Simulation summary

HSE (25% exact exchange, 33% in cubic BN) defect energies in mass action predicts that diamond (C), doped with 10^19.7 cm⁻³ B, grown at 1700 °C with 10^−1 bar of hydrogen, annealed at 700 °C (remark: hydrogen from H2 or its compound with the anion, whichever gives it the lower chemical potential; an upper limit) has a log10(compensating charge concentration [cm^-3]) of 12.
VASP (PBEsol) gives WS2 grown at 700 °C (anion share 0.8) with Nb at a doping level of 10^19.5 cm⁻³ (remark: an upper limit) a log10(compensating charge concentration [cm^-3]) of 12.
Our DFT code (r2SCAN) gives 10^17.8 cm⁻³ Al-doped 4H-SiC from growth at 1550 °C and anion share 1 (remark: an upper limit) a log10(compensating charge concentration [cm^-3]) of 12.
Our DFT code (r2SCAN) gives SnS grown at 400 °C (anion share 1) with Na at a doping level of 10^19.1 cm⁻³ (remark: an upper limit) a log10(compensating charge concentration [cm^-3]) of 12.
VASP (PBEsol with hybrid band edges) predicts that Cu2O doped to 10^16.7 cm⁻³ with magnesium, grown at 1100 °C in 10^−2 bar of hydrogen with the anion chemical potential a fraction 1 of the way from the anion-poor to the anion-rich limit, and subsequently annealed at 775 °C (remark: hydrogen from H2 or its compound with the anion, whichever gives it the lower chemical potential) has a log10(compensating charge concentration [cm^-3]) of 19.83.
Our DFT code (r2SCAN) gives BAs grown at 725 °C (anion share 0.6) with Be at a doping level of 10^19.7 cm⁻³ (remark: an upper limit) a log10(compensating charge concentration [cm^-3]) of 12.